CsBr (Pm-3m, cubic), at the lattice parameters of TlBr by GGA-PBEsol -> electron effective mass m* 0.44 m₀
In$_2$HfBr$_2$I$_4$ (C2/m, monoclinic), ε$_{biax}$ = +3% in the (100) plane, all other strains zero by GGA-PBEsol -> electron effective mass m* 0.99 m₀
ScGe$_3$O$_6$H$_3$ (R3m, rhombohedral) by r²SCAN -> electron effective mass m* 0.86 m₀
CoAu$_3$C$_6$N$_6$ (P-31m, trigonal) by MS1 -> electron effective mass m* 1.56 m₀